compound & system & functional & result \\
\hline
FeCl$_3$(H$_2$O)$_2$⁻ (aq) & trigonal bipyramidal, quintet & ωB97M-V/SMD//B3LYP-D4 with no outer waters & smallest Fe–Cl Wiberg bond index (WBI) 0.29; largest WBI among the Fe–Cl bonds 0.36; Wiberg bond order between Fe and coordinated water 0.12 \\
aqueous [FeCl3(H2O)3] & distorted octahedral, sextet & ωB97M-V/SMD//B3LYP-D4 with no outer waters & smallest Fe–Cl Wiberg bond index (WBI) 0.51; largest WBI among the Fe–Cl bonds 0.52; lowest Fe–OH2 Wiberg bond index 0.15; greatest Fe–O$_w$ Wiberg index among the water ligands 0.16 \\